At the PET-OMAD-S (machine-learned potential) level, triclinic BaCaSn (No. 2) shows a volume of 37 Å³ per atom.
At the r²SCAN+D4 level, monoclinic AuAsS₂ (No. 6) shows a volume of 24 Å³ per atom.
According to vdW-DF3-opt2, Mg3ZnSe4 (Cmmm) has a volume of 20 Å³ per atom.
At the PET-OMAD-S (machine-learned potential) level, TaWAu8 (Cmmm) shows a volume of 17 Å³ per atom.